Computed values

r²SCAN predicts that a dangling bond of Si3≡Si• type near the Si(001)/HfO2 interface (0.7 Å into the Si from interface 2, the lower (001) face of Si against HfO2, total charge 0, reaction: Si• + H2 → Si-H + H) (remark: one path at one site in one model; the released atom ends up bonded, not free; the same calculation in HSE06 missed its lab check) has an IS energy referenced to the separated reactants, neutral dangling bond and gas-phase H2 of 0.00 eV, a ΔETS vs. DB⁰ + H2(g) of 0.88 eV, a final-state energy on the reaction path, measured from the unreacted neutral dangling bond and isolated H2 of -0.06 eV and a reaction energy referenced to isolated reactants, with the products fully separated of 1.23 eV. RPBE predicts that a Ge dangling bond (backed by two Ge and one O) near the interface of Al2O3 on Ge(001) (0.9 Å into the Ge from interface 1, the upper (001) face of Ge against Al2O3, total charge 0, reaction: Ge• + H2 → Ge-H + H) (remark: one path at one site in one model; the released atom ends up bonded, not free; not checked against measurements) has an IS energy referenced to the separated reactants, neutral dangling bond and gas-phase H2 of 0.35 eV, a ΔETS vs. DB⁰ + H2(g) of 0.98 eV and a reaction energy referenced to isolated reactants, with the products fully separated of 1.76 eV. LC-ωPBE gives a dangling bond on an N atom bonded to three Ga, near the HfO2–GaN(0001) interface (1.1 Å into the GaN from interface 2, the N face, (000-1), of GaN against HfO2, total charge 0, reaction: N• + H2 → N-H + H) (remark: one path at one site in one model; the released atom ends up bonded, not free; may include a change elsewhere in the stack; the start is hardly a minimum; not checked against measurements) an IS energy referenced to the separated reactants, neutral dangling bond and gas-phase H2 of 0.75 eV. HISS predicts that an N dangling bond (backed by two Ga and one Al) near the interface of Al2O3 on Al0.25Ga0.75N(0001) (1.1 Å into the Al0.25Ga0.75N from interface 2, the N face, (000-1), of Al0.25Ga0.75N against Al2O3, total charge 0, reaction: N• + H2 → N-H + H) (remark: one path at one site in one model; the start was held apart, and is no minimum; not checked against measurements) has an IS energy referenced to the separated reactants, neutral dangling bond and gas-phase H2 of 0.78 eV. HSE predicts that three-coordinated Si defect (2 × Si, 1 × O neighbors) near the interface of Si(001) with a SiO2/HfO2 stack, SiO2 next to the Si (0.6 Å into the Si from interface 1, the upper (001) face of Si against SiO2, total charge 0, reaction: Si• + H2 → Si-H + H) (remark: one path at one site in one model; the released atom ends up bonded, not free; this method missed its lab check) has an IS energy referenced to the separated reactants, neutral dangling bond and gas-phase H2 of -0.20 eV, a ΔETS vs. DB⁰ + H2(g) of 1.02 eV, a final-state energy on the reaction path, measured from the unreacted neutral dangling bond and isolated H2 of 0.29 eV and a reaction energy referenced to isolated reactants, with the products fully separated of 1.01 eV. RPBE predicts that an N dangling bond (backed by two Si) near the interface of Si3N4 on the polar faces of Al0.25Ga0.75N (3.3 Å into the amorphous Si3N4 from interface 1, the metal face, (0001), of Al0.25Ga0.75N against Si3N4, total charge 0, reaction: N• + H2 → N-H + H) (remark: one path at one site in one model; not checked against measurements) has an IS energy referenced to the separated reactants, neutral dangling bond and gas-phase H2 of 0.82 eV, a ΔETS vs. DB⁰ + H2(g) of 0.97 eV, a final-state energy on the reaction path, measured from the unreacted neutral dangling bond and isolated H2 of 0.48 eV and a reaction energy referenced to isolated reactants, with the products fully separated of 0.13 eV. HISS gives an O₂Si≡Si• centre near the SiO2/Si(111) interface (1.4 Å into the amorphous SiO2 from interface 1, total charge 0, reaction: Si• + H2 → Si-H + H) (remark: one path at one site in one model; the released atom ends up bonded, not free; an end point may not be fully relaxed; the same calculation in HSE06 missed its lab check) an IS energy referenced to the separated reactants, neutral dangling bond and gas-phase H2 of 0.10 eV and a reaction energy referenced to isolated reactants, with the products fully separated of 0.62 eV. LC-ωPBE gives an O3≡Si• dangling bond near the SiO2/Si0.75Ge0.25(110) interface, with the Si0.75Ge0.25 pseudomorphically strained to Si (4.3 Å into the amorphous SiO2 from interface 2, total charge 0, reaction: Si• + H2 → Si-H + H) (remark: one path at one site in one model; the reactants have a lower arrangement; the same calculation in HSE06 missed its lab check) an IS energy referenced to the separated reactants, neutral dangling bond and gas-phase H2 of 0.38 eV. HISS predicts that a dangling bond of Ge3≡Ge• type near the Ge(001)/HfO2 interface (0.7 Å into the Ge from interface 2, the lower (001) face of Ge against HfO2, total charge 0, reaction: Ge• + H2 → Ge-H + H) (remark: one path at one site in one model; the released atom ends up bonded, not free; an end point may not be fully relaxed; may include a change elsewhere in the stack; the path dips below its start; not checked against measurements) has an IS energy referenced to the separated reactants, neutral dangling bond and gas-phase H2 of 0.39 eV. r2SCAN+rVV10 gives a Ge dangling bond (backed by three Ge) near the interface of GeO2 on Ge(001) (0.9 Å into the Ge from interface 1, total charge 0, reaction: Ge• + H2 → Ge-H + H) (remark: one path at one site in one model; not checked against measurements) an IS energy referenced to the separated reactants, neutral dangling bond and gas-phase H2 of -0.01 eV, a ΔETS vs. DB⁰ + H2(g) of 1.45 eV and a reaction energy referenced to isolated reactants, with the products fully separated of 1.59 eV. r2SCAN+rVV10 predicts that a C dangling bond back-bonded to three Si atoms near the SiO2/4H-SiC(11-20) interface (0.8 Å into the 4H-SiC from interface 2, total charge 0, reaction: C• + H2 → C-H + H) (remark: one path at one site in one model; the same calculation in HSE06 missed its lab check) has an IS energy referenced to the separated reactants, neutral dangling bond and gas-phase H2 of -0.05 eV, a ΔETS vs. DB⁰ + H2(g) of 0.83 eV, a final-state energy on the reaction path, measured from the unreacted neutral dangling bond and isolated H2 of 0.24 eV and a reaction energy referenced to isolated reactants, with the products fully separated of 0.37 eV. r²SCAN predicts that an In DB (neighbors: 2 P, 1 O) near the Al2O3/InP(001) interface (In-terminated InP) (0.5 Å into the InP from interface 1, the upper cation-terminated (001) face of InP against Al2O3, total charge 0, reaction: In• + H2 → In-H + H) (remark: one path at one site in one model; the released atom ends up bonded, not free; not checked against measurements) has an IS energy referenced to the separated reactants, neutral dangling bond and gas-phase H2 of -0.01 eV, a ΔETS vs. DB⁰ + H2(g) of 1.16 eV and a reaction energy referenced to isolated reactants, with the products fully separated of 1.87 eV.